First-principles data

Crystal	System	Method	Remark	Nearest-neighbour distance from La [angstrom]
extra lanthanum atom in a borosilicate glass with four B to 15 Si atoms	q = +1, ensemble mean over amorphous models, lowest-energy site in each	r²SCAN	this method missed its lab check; the glass is a bond-switching model	2.15